r2SCAN meta-GGA predicts that O on C's site next to a vacancy of C in 4H-SiC (space group P63mc) (on the hexagonal site of C and the quasi-cubic site of C, net spin 1 μB at charge +1 and 0 μB at charge 0) (remark: such barriers missed their lab check, and real ones can be far lower) has an electron capture barrier from Marcus theory (initial charge state +1) of 0.34 eV and an E$_b$ (Marcus), hole capture, q = 0 of 0.37 eV.
HSE06 hybrid DFT predicts that a C atom occupying a Si lattice site complexed with a C atom occupying a Si lattice site in beta-N$_4$Si$_3$ (net magnetization 0 μB (q = -2), 1 μB (q = -3), metastable geometry for q = -2) (remark: it has rearranged away from the named sites; one charge is never the lowest (negative U); the carrier changes its orbital on the way; one vibration describes it poorly; such barriers missed their lab check, and real ones can be far lower) has an electron capture barrier from Marcus theory (initial charge state -2) of 0.05 eV.
HSE06 hybrid DFT gives substitutional Pt complexed with substitutional Se in Si (net magnetization 0 μB (q = +2), 1 μB (q = +1)) (remark: such barriers missed their lab check, and real ones can be far lower) an electron capture barrier from Marcus theory (initial charge state +2) of 1.00 eV, a classical barrier to hole trapping by the defect in charge state +1, from configuration-coordinate curves of 0.05 eV and an E$_b$ (Marcus), hole capture, q = +1 of 0.05 eV.
HSE06 hybrid DFT predicts that a vacancy of W in 2H-WSe2 (space group P63/mmc) (net spin 2 μB at charge 0 and 3 μB at charge -1, in a metastable form at charge 0) (remark: the spin is unsure; the carrier changes its orbital on the way; such barriers missed their lab check, and real ones can be far lower) has an electron capture barrier from Marcus theory (initial charge state 0) of 2.14 eV and an E$_b$ (Marcus), hole capture, q = -1 of 0.25 eV.
r2SCAN meta-GGA gives an interstitial N atom in bixbyite In$_2$O$_3$ (net magnetization 1 μB (q = +4), 0 μB (q = +3), metastable geometry for q = +3) (remark: the same atoms are lower as another defect; the carrier changes its orbital on the way; one charge would lose its carrier to a band; the host also self-traps holes; from an extrapolated curve; such barriers missed their lab check, and real ones can be far lower) an E$_b$ (Marcus), hole capture, q = +3 of 0.58 eV.
HISS predicts that vanadium (V, which isn't a vacancy) on Ti's site in anatase TiO2 (space group I41/amd) (net spin 0 μB at charge +1 and 1 μB at charge 0) (remark: the carrier changes its orbital on the way; such barriers missed their lab check, and real ones can be far lower) has an electron capture barrier from Marcus theory (initial charge state +1) of 0.33 eV.
HSE06 hybrid DFT gives a C atom occupying an O lattice site complexed with a Sn atom occupying a Hf lattice site in monoclinic HfO$_2$ (space group P2$_1$/c, monoclinic) (O site with 4 Hf ligands, mean bond length 2.20 Å, net spin moment 1 μB when the charge is -1 and 0 μB when it is -2) (remark: one charge is never the lowest (negative U); the host also self-traps holes; such barriers missed their lab check, and real ones can be far lower) an E$_b$ (Marcus), hole capture, q = -2 of 1.06 eV.
DD-r²SCAN predicts that an interstitial N atom in HfZrO$_4$ (hafnium zirconium oxide) (space group Pc, monoclinic) (net magnetization 1 μB (q = +2), 0 μB (q = +1), metastable geometry for q = +1) (remark: the host also self-traps holes; such barriers missed their lab check, and real ones can be far lower) has an E$_b$ (Marcus), hole capture, q = +1 of 0.01 eV.
DD-r²SCAN gives an interstitial H atom in bixbyite O$_3$Sc$_2$ (net magnetization 0 μB (q = +1), 1 μB (q = 0)) (remark: one charge is never the lowest (negative U); the carrier changes its orbital on the way; one vibration describes it poorly; other motions may carry the capture; from an extrapolated curve; such barriers missed their lab check, and real ones can be far lower) an E$_b$ (Marcus), hole capture, q = 0 of 0.08 eV.
DD-r²SCAN predicts that As on Ge's site next to a vacancy of Ge in diamond-cubic Ge (space group Fd-3m) (net spin 0 μB at charge -1 and 1 μB at charge -2) (remark: the spin is unsure; other motions may carry the capture; depends on the cell's size; such barriers missed their lab check, and real ones can be far lower) has an E$_b$ (Marcus), hole capture, q = -2 of 0.93 eV.
r2SCAN meta-GGA gives a P atom occupying a Si lattice site complexed with a P atom occupying a Si lattice site in α-quartz O$_2$Si (space group P3$_2$21, trigonal) (net magnetization 1 μB (q = +1), 0 μB (q = 0)) (remark: one charge is never the lowest (negative U); one vibration describes it poorly; such barriers missed their lab check, and real ones can be far lower) an electron capture barrier from Marcus theory (initial charge state +1) of 0.32 eV, a classical barrier to hole trapping by the defect in charge state 0, from configuration-coordinate curves of 0.21 eV and an E$_b$ (Marcus), hole capture, q = 0 of 0.07 eV.
HSE06 hybrid DFT gives a C atom occupying an O lattice site complexed with an O vacancy defect in beta-Ga$_2$O$_3$ (on O bonded to 3 Ga at 1.91 Å on average and O bonded to 4 Ga at 2.01 Å on average, magnetization 0 μB per cell at charge 0 and 1 μB per cell at charge -1) (remark: one charge is never the lowest (negative U); one vibration describes it poorly; the host also self-traps holes; from an extrapolated curve; such barriers missed their lab check, and real ones can be far lower) an E$_b$ (Marcus), hole capture, q = -1 of 0.27 eV.